Formula	System	Method	Remark	Electric quadrupole coupling constant C_Q of the O-17 nucleus [MHz]
amorphous InGaZnO4 (cooled at 270 K/ps)	O atom (bonded to 1 In, 1 Ga and 1 Zn; to 2 In and 1 Ga without the defect; 2.52 Å from the defect) at an O vacancy (charge +2; the missing O was bonded to 1 In and 3 Zn; nearest metals Zn at 1.9 Å, Zn at 2.1 Å, In at 2.6 Å, Zn at 2.9 Å and Ga at 3.3 Å)	HSE06 on r2SCAN geometries	such values missed their lab check; a learned potential made the glass; includes a lasting rearrangement of the glass; the sign means little, as η is near 1	5.29